Computed values

r2SCAN meta-GGA gives Ag3 Al1 Mg4 [P4/mmm] a lattice parameter a of 3.367 Å, a unit cell dimension c of 12.87 Å, a density of 5.095 g/cc, an average nearest-neighbor distance of 2.858 Å and an average distance from Al to its 8 nearest neighbors of 2.898 Å. r2SCAN meta-GGA predicts that Al2 Mo1 Ni9 [P4/mmm] has a lattice parameter a of 3.556 Å and a unit cell dimension c of 10.58 Å.